Computed values

According to HSE06 hybrid DFT, SrCuO2(100) surface [Cmcm, orthorhombic] (3.6-Å-thick slab) (remark: doubtful: it includes the strain energy of another functional's geometry) has a surface energy of 0.74 J/m².
According to HISS+SOC, the (100) surface plane of NaAlI4 (sodium tetraiodoaluminate) [I-4, tetragonal] (10.7-Å-thick slab) has an electron affinity of 2.23 eV.
According to EAM (force field), Ta7PbW8 [C2/m, monoclinic] (two solute atoms far from each other) has an interaction energy of the pair (negative for attraction) of -0.102 eV.
At the rMS-RPBEl level, La substituting for Sr (6-fold site) in Sr3Ga2As4 [C2/c] (1 in 12) (remark: doubtful: it includes the strain energy of another functional's geometry) shows a substitution energy of 0.22 eV.
According to DFT-LDA, Ca3Mg2Al(110) surface [P4/mmm, tetragonal] (8.1-Å-thick slab) (remark: doubtful: it includes the strain energy of another functional's geometry) has a surface energy of 0.73 J/m².
At the DFT-LDA level, P on the N site in baddeleyite-type TaNO (dopant: P, 12.5%) shows a theoretical widest gap near the Fermi level of 1.140 eV and a theoretical gap between filled and empty levels of 1.140 eV. As measured, undoped TaNO (P21/c) has a band gap of 2.5 eV.
According to TASK, the (11-20) surface of Ca2LaN2 [R-3m] (3.7 Å film) has a work function of 1.24 eV.
At the GGA-PBEsol level, Pd on the Pt site (4-fold site) in Y2FePt3Ge4 [P-4m2, tetragonal] (substitution level 1/12) shows a density of states within about 0.4 eV of the Fermi level of 0.536 states/eV per atom.
According to HSEsol, ordered SnSi2.5Ge0.5C3 [R3m, rhombohedral] has a density of states within about 0.4 eV of the Fermi level of 0.075 states/eV per atom.
According to PBEsol+SOC, VCoAs(001) surface [Pnma, orthorhombic] (10.3-Å-thick slab) has a surface energy of 2.27 J/m².
At the PET-OMat-S (machine-learned potential) level, the (100) surface of Ni2CuIn [I-4m2] (3.7 Å film) shows a surface energy of 1.26 J/m².
According to vdW-DF3-opt2, the (11-20) surface of HfCu2 [P6/mmm] (8.4 Å film) (remark: doubtful: it includes the strain energy of another functional's geometry) has a surface energy of 2.23 J/m².
At the MACE-MPA-0 (machine-learned potential) level, a neutral Ni vacancy (site 1 of 2) in Ni6InSb [P-6m2] (24-atom cell, from the pure elements) shows a defect formation energy of 0.62 eV.
According to r2SCAN meta-GGA, TiRh4Al5(110) surface [P4/mmm, tetragonal] (6.3-Å-thick slab) has a density of states within about 0.2 eV of the Fermi level of 0.586 states/eV per atom.
At the PET-OMAD-S (machine-learned potential) level, TiNbMoAl2 [P-1, triclinic] shows a volume of 15.8 Å³ per atom.
At the r2SCAN meta-GGA level, Ag4ZnIn2 [C2/m, monoclinic] shows a volume of 19.3 Å³ per atom.
According to HSE06 hybrid DFT, a neutral W vacancy (site 2 of 2) in ordered Ta0.5Nb0.5WS4 [P3m1, trigonal] (supercell of 36 atoms) has a density of states within about 0.4 eV of the Fermi level of 0.308 states/eV per atom.
At the r2SCAN meta-GGA level, Ni2Cu2Al3 [R3m] shows a lattice constant a of 2.693 Å and a lattice constant c of 42.30 Å.
At the MS0 level, Sb3Se4 [R-3m, rhombohedral] (remark: doubtful: it includes the strain energy of another functional's geometry) shows an energy of formation of -0.12 eV per atom.
At the sX-LDA level, ordered Rb0.75K1.25PdSSe [P1, triclinic] (remark: doubtful: it includes the strain energy of another functional's geometry) shows an energy of mixing from Rb2PdSSe and K2PdSSe in the Cm structure of 3.513 meV/atom.
According to r2SCAN+SOC, Mg substituting for In (9-fold site) in Ni2AgIn [P-6m2] (1 in 9) has a density of states within about 0.4 eV of the Fermi level of 0.928 states/eV per atom.
According to r2SCAN+SOC, Rh2Pd [I4/mmm, tetragonal] has a volume of 14.1 Å³ per atom.
At the r2SCAN meta-GGA level, In4GaAs5 [I-4] shows a lattice constant a of 9.511 Å, a lattice constant c of 6.021 Å, a density of 5.509 g/cm³, a mean distance to the nearest neighbour of 2.552 Å and a shortest distance between two atoms of 2.470 Å.
At the r2SCAN meta-GGA level, the (001) surface of Pd6Cu2Ge [C2/m] (15.4 Å film) shows a density of states within about 0.2 eV of the Fermi level of 0.479 states/eV per atom.
According to GGA-PBEsol, YZnGa3(100) surface [I4mm, tetragonal] (12.5-Å-thick slab) has a work function of 4.13 eV.
According to SOGGA, ScNbCo2Sb2(100) surface [Pmn21, orthorhombic] (10.5-Å-thick slab) (remark: doubtful: the gap is so narrow that the bands may be crossed or inverted) has a theoretical band gap of 0.04 eV.
According to r2SCAN+D3(BJ)-ATM, neutral H in an interstitial position in La2Y3LuO9 [P3m1, trigonal] (supercell of 45 atoms) has a net spin moment of the cell of 1 μB and a largest spin moment on one atom of 0.072 μB.
At the GGA-PBEsol level, Ta5Ni8 [R-3m] (remark: without LO-TO splitting) shows a top optical phonon of 381 cm⁻¹.
According to r2SCAN meta-GGA, LiBa2RuO6 [R-3m, rhombohedral] has a lattice constant a of 5.706 Å and a lattice constant c of 28.02 Å.
According to DFT-LDA, a neutral Ta vacancy (4-fold site) in KTaO3 (KTO) [C2/c, monoclinic] (supercell of 40 atoms) (remark: doubtful: the moment doesn't fit the electron count, so bands are partly filled on this k-mesh) has a theoretical widest gap near the Fermi level of 3.085 eV and a theoretical gap between filled and empty levels of 0.000 eV. As measured, undoped KTaO3 (perovskite, Pm-3m) has a band gap of 3.6 eV.
According to optPBE-vdW, Cu3AgHg2Si2S8 [P1] (remark: doubtful: it includes the strain energy of another functional's geometry) has an energy of mixing from Cu2HgSiS4 and Ag2HgSiS4 in the Pmn21 structure of 5.673 meV/atom.
At the HSE06 hybrid DFT level, Ni on the Pt site (site 4 of 4) in La7RuPt4 [Cm, monoclinic] (substitution level 1/12) shows a density of states within about 0.4 eV of the Fermi level of 0.605 states/eV per atom.